First-principles data

Compound	Symmetry	Case	Method	Length of the most stretched Cu–Cu bond at 0% shear strain [Å]	Length of the most stretched Cu–Cu bond at 1.4% shear strain [Å]	Length of the most stretched Cu–Cu bond at 3.5% shear strain [Å]	Length of the most stretched Cu–Cu bond at 7% shear strain [Å]	Length of the most stretched Cu–Cu bond at 10.5% shear strain [Å]	Length of the most stretched Cu–Cu bond at 14% shear strain [Å]
Cu	Fm3̄m	(110)[001] shear loading, all other σij = 0	r2SCAN	2.527	2.539	2.559	2.595	2.634	2.675